DFT results

Cu1 Ga1 Zn2 [P4/mmm, #123] / r²SCAN / formation enthalpy: 0.02 eV/atom